crystal & symmetry & system & method & net magnetization [Bohr magnetons per atom] \\
\hline
Gd3CuO6 & P-1 & - & TM & 2.10 \\
Co$_4$N & Pm-3m, cubic & - & AM05 & 1.23 \\
L10 MnPd & - & uniaxial strain ε = +2% along [001] & v2-sregTM & 0.00 \\
NbIrCoAl & F-43m, cubic & - & optB86b-vdW+SOC & 0.49 \\